DFT results

Within PBE0, cadmium diarsenide (I4122, No. 98) (+2% (001) biaxial strain) is found to have a calculated minimum direct energy gap of 2.281 eV.